Simulation summary

Crystal  Space group  System  Method  Result  expt.
Hg3O(AsO4)  P21/c  -  r²SCAN  density 8.76 g/cm³; energy above competing phases -8 meV/atom; cohesive energy 2.85 eV/atom  -
Cu2AgLu3S6  P31m  -  GGA-PBEsol  calculated least direct gap 1.71 eV  -
Cs3PS4  Pnma  -  HSE  calculated band gap 4.00 eV  -
Cu2Ba3NaSe3F3  Pmmn  -  HSE  calculated least direct gap 2.70 eV; calculated band gap with spin-orbit coupling 2.66 eV; density 5.41 g/cm³; energy above competing phases 35 meV/atom  -
MgC2  P42/mnm  -  r²SCAN  electrons' distance to the next band at their edge 2.84 eV; holes' least distance to the next band, among the states near their edge 0.00 eV; hole mass in the lightest direction 1.16 mₑ; hole mass in the heaviest direction 1.79 mₑ; distance from the holes' edge to the other spin's 0.00 eV; holes' distance to the next band at their edge 0.00 eV  -
Mn8Sb15AsO33  Pm  -  r²SCAN+U  formation energy -1.64 eV/atom  -
CdGeN2  I-42d  -  r²SCAN+rVV10  formation energy -0.15 eV/atom  -
Al2MgK4SiO8  P-4  -  r²SCAN  volume 14.6 Å³/atom  -
Al3AsS3  Pmm2  -  HSE06 with spin-orbit coupling where it matters, at 300 K  density-of-states mass of the holes in HSE06 1.74 mₑ  -
Pd6Ge2Bi  Pnma  -  r²SCAN+rVV10  net magnetic moment 0.00 μB/atom  -
ZrAg3  I4/mmm  -  r²SCAN  shear modulus 32 GPa; Young's modulus 89 GPa  -
Li2O  P-31m  -  r²SCAN  density 1.80 g/cm³; energy above competing phases 136 meV/atom; cohesive energy 3.84 eV/atom  Li2O (Fm-3m): density 2013 kg/m³ (298 K), cohesive energy 4.16 eV per atom
In2TeSe2  R3m  (0001)-oriented surface  r²SCAN  surface energy 0.06 J/m2  -
SnSc17Se18S18  P-1  -  r²SCAN  volume 21.6 Å³/atom  -
Ta12S7  P2/c  -  r²SCAN  net magnetic moment 0.00 μB/atom  -
CdIn15O24  R-3  -  r²SCAN  formation energy -1.77 eV/atom  -